Calculated properties

r2SCAN gives Hf substituting for B (Hf_B) in c-boron phosphide (relaxed off-site Hf configuration, +1 charge state) a distance from Hf to P (the 3 nearest P among the neighbors of Hf and of its starting site) of 2.32 Å, a stretching force constant between Hf and P (the 3 nearest P among the neighbors of Hf and of its starting site) of 18.2 eV/Å², a distance from Hf to B (the 3 nearest B among the neighbors of Hf and of its starting site) of 2.59 Å, a stretching force constant between Hf and B (the 3 nearest B among the neighbors of Hf and of its starting site) of 2.3 eV/Å², a distance from Hf to P (the 4th nearest P among the neighbors of Hf and of its starting site) of 2.71 Å and a stretching force constant between Hf and P (the 4th nearest P among the neighbors of Hf and of its starting site) of 4.3 eV/Å².